First-principles data

r2SCAN meta-GGA predicts that Ga3Cd2Ni4 (No. 139) has a bulk modulus of 128 GPa.
r2SCAN meta-GGA predicts that HfSrGeO5 (No. 15) has a bulk modulus of 112 GPa.
r2SCAN+rVV10 predicts that orthorhombic strontium digermanide has a bulk modulus of 39 GPa.
r2SCAN meta-GGA predicts that LuNa3F6 (No. 206) has a bulk modulus of 43 GPa.
r2SCAN+U predicts that NaTi7V7O28S (No. 1) has a bulk modulus of 116 GPa.
r2SCAN meta-GGA gives AlFeHf (No. 63) a bulk modulus of 133 GPa.
r2SCAN+rVV10 predicts that Cd2HgRb2Te4 (No. 23) has a bulk modulus of 20 GPa.
r2SCAN+D4 predicts that Li2H4TeO6 (P1) has a bulk modulus of 54 GPa.
r2SCAN meta-GGA predicts that Sr2ZnO2Se (R3m) has a bulk modulus of 70 GPa.
r2SCAN meta-GGA gives WTaN2 (No. 187) a bulk modulus of 379 GPa.
r2SCAN meta-GGA gives AlCo4N5 (No. 82) a bulk modulus of 147 GPa.
r2SCAN meta-GGA gives GeSBrCl (Pna21) a bulk modulus of 6 GPa.
r2SCAN+rVV10 predicts that Be2SiS4 (No. 82) has a bulk modulus of 73 GPa.
r2SCAN meta-GGA predicts that NaYSn (P-62m) has a bulk modulus of 47 GPa.
r2SCAN meta-GGA predicts that Ruddlesden-Popper RuBa2O4 has a bulk modulus of 121 GPa.
r2SCAN meta-GGA predicts that BeRu7Ti6 (No. 148) has a bulk modulus of 228 GPa.
r2SCAN+rVV10 gives ordered LiGa0.5Al1.5O2N (No. 26) a bulk modulus of 129 GPa.
r2SCAN meta-GGA predicts that SrCa3Cu4N4 (Imm2) has a bulk modulus of 80 GPa.
r2SCAN+U predicts that Ga4Co2O9 (No. 12) has a bulk modulus of 191 GPa.
r2SCAN meta-GGA predicts that MoMg3O6 (No. 146) has a bulk modulus of 150 GPa.
r2SCAN meta-GGA gives Al2TlKAs4S10 (No. 1) a bulk modulus of 14 GPa.
r2SCAN meta-GGA gives IrBa4O6 (No. 167) a bulk modulus of 88 GPa.
r2SCAN meta-GGA predicts that Li3VS3O12 (No. 2) has a bulk modulus of 21 GPa.
r2SCAN meta-GGA gives Zn5O4S (I-4) a bulk modulus of 131 GPa.